We ran r2SCAN+D3(BJ) on a free-standing 2D crystal of Cd₂I₃Cl (R-3m, no. 166) (1 layer) and found that its calculated energy band gap is 2.70 eV.

We ran PBE on CdZnO₂ (Pmc2₁, no. 26) and found that its Hill shear modulus is 27.23 GPa and its VRH-averaged elastic modulus E is 75.36 GPa.

When As substituting for Se in CuRh2Se4 (Fd-3m) (12.5% As) is calculated with PBEsol, the lattice parameter a is 10.19 Å, the average of the 4 shortest interatomic distances from the doping site is 2.395 Å and the relative change in volume per atom is -1.166 %.

We ran PBE on the (10-10) face of CdMn₃Te₄ (P-3m1, no. 164) (7.3 Å film) (remark: not the ground state) and found that its magnetization M is 1.55 μ_B/atom.

We ran PBE0 on tin-site hafnium (Hf_{Sn}) in SnMoS₄ (P-6m2, no. 187) (under -2% of biaxial strain in the (0001) plane, 1 in 4) and found that its calculated largest energy gap near the Fermi level is 1.459 eV and its calculated energy gap between occupied and unoccupied states is 1.459 eV.

When In substituting for Ag (site 8 of 9) in Mg3Ag13 (P4mm) (1 in 26) is calculated with PBEsol (remark: doubtful), the ΔE_sub is 0.12 eV.

When the (10-10) face of Pb₄S₃Se (R-3m, no. 166) (3.7 Å film) is calculated with PBE, the calculated energy band gap is 1.01 eV.

When BaTa3O6 (R3m) is calculated with r2SCAN, the density of electronic states g(E) within roughly 0.4 eV on either side of the Fermi level is 0.328 states/eV per atom.

Experimentally, SiO2 (amorphous) has an electron affinity of 0.9 eV (300 K, approximate). When the (100) surface of stishovite (SiO2) (P42/mnm) (4.2 Å film) is calculated with HSE06@PBE, the EA is 3.76 eV.

When silicon-site antimony (Sb_{Si}) in A15 trivanadium silicide (1 in 8) is calculated with PBEsol, the ΔE_sub is 1.12 eV.

When a neutral Al vacancy (site 1 of 3) in InAl5 (C2/m) (36-atom cell) is calculated with PBEsol, the density of electronic states g(E) within roughly 0.4 eV on either side of the Fermi level is 0.428 states/eV per atom.

We ran LDA on the (11-20) face of CuPt-ordered InGaSb₂ (6.6 Å film) and found that its surface energy is 0.58 J m⁻².

We ran PBEsol on LuYB₈ (Pmc2₁, no. 26) and found that its enthalpy of formation is -0.60 eV atom⁻¹.

We ran PBE on the (110) surface of CdO (F-43m) (7.2 Å film) and found that its EA is 5.06 eV.

We ran LDA on the (110) face of Si₃C₂Ge (C222₁, no. 20) (13.7 Å film) (remark: doubtful: it includes the strain energy of another functional's geometry) and found that its surface energy is 1.58 J m⁻².

In the lab, ScN (Fm-3m) shows a Debye temperature of 721 K. When rock-salt scandium(III) nitride is calculated with PBEsol, the aggregate compressional wave velocity VP is 9.882 km s⁻¹, the polycrystalline transverse sound velocity is 6.152 km s⁻¹ and the Debye temperature from elastic constants is 902.8 K.